Computed values

PBEsol+SOC gives U2Ni3Al intermetallic (P6_3/mmc) (remark: doubtful) a calculated E_gap of 0.00 eV. PBEsol0 predicts that AgBr3 (silver bromide) (R-3m) has a calculated E_gap of 1.98 eV. r²SCAN+D3(BJ) predicts that C2H8INOGe (P-1) (at 4.5 GPa) has a mean atomic volume of 9.8 Å3/atom. PBEsol gives Ta3Nb4Co6 intermetallic (R-3m) (ε_biax = -1.5% in the (0001) plane) a mean atomic volume of 13.6 Å3/atom. PET-OMat-S (machine-learned potential) gives La3RuIn intermetallic (Fmmm) a Voigt–Reuss–Hill shear modulus of 13.72 GPa, an aggregate Young's modulus Y (VRH) of 37.28 GPa, a νH of 0.359, a longitudinal sound velocity vl (polycrystalline) of 2.933 km s⁻¹, a transverse acoustic velocity vT in polycrystalline form of 1.376 km s⁻¹ and a Debye temperature from elastic wave velocities of 150.1 K. GW (G0W0 from HSE06) predicts that ZrAs2O6F2 (P-3m1) (uniaxial strain ∥ [0001]: -1.2%) has a calculated minimum direct band gap of 7.393 eV. r2SCAN predicts that Ca4RhIn3 intermetallic (Pmm2) has an E_f of -0.50 eV atom⁻¹. DSH predicts that MgCdSe2 (Amm2) (on the lattice of MgCdTe2) has a calculated minimum direct band gap of 2.510 eV. HSE06 predicts that Ag4In4S6TeSe (P1) (cell parameters taken from Ag4Tl4S6TeSe) has a calculated minimum direct band gap of 1.235 eV. LDA (VWN) gives Ta3Ru intermetallic (Pm-3n) a N(E) within ~0.2 eV of EF of 0.653 states/eV per atom. HSE12s gives CuAuSn (I4/mmm) a mean atomic volume of 18.3 Å3/atom. r2SCAN gives CdGa2SiAs4 (I-42m) a Debye temperature from elastic wave velocities of 326.3 K. r2SCAN gives RuIrO4 (ruthenium iridium oxide) (Pmn2_1) an E_f of -1.09 eV atom⁻¹. PBEsol predicts that InMn2Rh3 (P4/mmm) has a mean atomic volume of 14.3 Å3/atom. SCAN predicts that Ga2Si2S7 (C2/m) has an electron band mass of 0.73 m0. r²SCAN+rVV10 gives Pt4Ag3Sn intermetallic (I4/mmm) (ε_biax = +2.4% in the (110) plane) a mean atomic volume of 16.7 Å3/atom. r²SCAN+SOC gives Ti2V2C3N (R-3m) a mean atomic volume of 9.3 Å3/atom. revTPSS gives Y2NiSnO6 (yttrium nickel tin oxide) (P4/mmm) a N(E) within ~0.2 eV of EF of 0.122 states/eV per atom and a spin polarization ratio near the Fermi energy of -9.61 %. HSE06 predicts that RaCaScPO6 (F-43m) has a mean atomic volume of 11.6 Å3/atom. PET-OMat-S (machine-learned potential) predicts that Y2Ru3Li intermetallic (R-3m) has a Voigt–Reuss–Hill shear modulus of 22.58 GPa, an aggregate Young's modulus Y (VRH) of 63.61 GPa, an elastic stiffness c11 of 173.1 GPa, an elastic stiffness c12 of 152.2 GPa, an elastic stiffness c13 of 64.80 GPa and an elastic stiffness c33 of 158.3 GPa. r2SCAN predicts that Hf6CdBi2 intermetallic (P-62m) has an E_f of -0.08 eV atom⁻¹. HSE06 gives Sr2CdH6 (strontium cadmium hydride) (I4/mmm) (remark: doubtful: it includes the strain energy of another functional's geometry) an E_f of -0.32 eV atom⁻¹. r2SCAN predicts that Zr4MoN3 (zirconium molybdenum nitride) (P6_3/mmc) has a density of 7.444 g/cc, a nearest-neighbor distance averaged over all atoms of 2.361 Å, a cell parameter a of 3.236 Å, a unit cell dimension c of 24.74 Å and a d_avg (Zr site to first-shell neighbours) of 2.300 Å. HISS predicts that La4Bi3Te (lanthanum bismuth telluride) (P2/c) has a N(E) within ~0.4 eV of EF of 0.263 states/eV per atom.